First-principles data

## cubic Rh (Fm-3m), tensile axis ∥ [211], all other σij = 0
r2SCAN results
remark: run without spin, though a magnetic state lies lower at the highest stress; past the first instability in r2SCAN
true tensile stress (at 10% tensile strain): 27.3 GPa
true tensile stress (at 12.5% tensile strain): 29.3 GPa
true tensile stress (at 15% tensile strain): 29.6 GPa
true tensile stress (at 17.5% tensile strain): 28.7 GPa

## cubic HfN (Fm-3m), tensile axis ∥ [111], all other σij = 0
RPBE results
true tensile stress (at 1% tensile strain): 2.99 GPa
true tensile stress (at 2.5% tensile strain): 7.33 GPa
true tensile stress (at 5% tensile strain): 14.2 GPa
true tensile stress (at 7.5% tensile strain): 21.0 GPa
true tensile stress (at 10% tensile strain): 28.0 GPa
true tensile stress (at 12.5% tensile strain): 34.9 GPa

## GaAs (F-43m), ordered substitutional alloy with N occupying 1/8 of the As sites, F-43m Ga8As7N cell, zero net charge, [111] tensile loading, transverse and shear stresses relaxed
r2SCAN results
true tensile stress (at 1% tensile strain): 1.38 GPa
true tensile stress (at 2.5% tensile strain): 3.43 GPa
true tensile stress (at 3.8% tensile strain): 5.03 GPa
true tensile stress (at 4.4% tensile strain): 5.78 GPa
true tensile stress (at 5% tensile strain): 6.54 GPa
true tensile stress (at 6.2% tensile strain): 7.51 GPa

## W (Im-3m), ordered substitutional alloy with Pb occupying 1/16 of the W sites, neutral W15Pb supercell, space group Pm-3m, uniaxial tension along [100], transverse stresses relaxed
r2SCAN results
true tensile stress (at 15% tensile strain): 22.7 GPa
true tensile stress (at 17.5% tensile strain): 23.1 GPa
true tensile stress (at 18.8% tensile strain): 22.9 GPa
true tensile stress (at 20% tensile strain): 21.4 GPa

## CdTe (F-43m), in uniaxial strain normal to (111), lateral lattice held
RPBE results
true tensile stress (at 12% tensile strain): 3.96 GPa
true tensile stress (at 12.8% tensile strain): 3.87 GPa
true tensile stress (at 13.5% tensile strain): 3.73 GPa
true tensile stress (at 15% tensile strain): 3.35 GPa

## cubic NaCl (Fm-3m), tensile axis ∥ [110], all other σij = 0
r2SCAN results
true tensile stress (at 1% tensile strain): 0.38 GPa
true tensile stress (at 2.5% tensile strain): 0.93 GPa
true tensile stress (at 5% tensile strain): 1.76 GPa
true tensile stress (at 7.5% tensile strain): 2.56 GPa
true tensile stress (at 10% tensile strain): 3.24 GPa
true tensile stress (at 12.5% tensile strain): 3.83 GPa

## trigonal Pd2Al3 (P-3m1), D5₁₃, tension along [2-1-10] with the transverse and shear stresses relaxed to zero
RPBE results
remark: past the first instability in r2SCAN
true tensile stress (at 15% tensile strain): 16.3 GPa
true tensile stress (at 17.5% tensile strain): 17.0 GPa
true tensile stress (at 20% tensile strain): 17.3 GPa
true tensile stress (at 22.5% tensile strain): 17.2 GPa
true tensile stress (at 25% tensile strain): 17.0 GPa

## tetragonal SiO2 (P4_2/mnm), rutile type, tensile loading in the [001] direction, transverse and shear stresses relaxed
RPBE results
true tensile stress (at 15% tensile strain): 48.8 GPa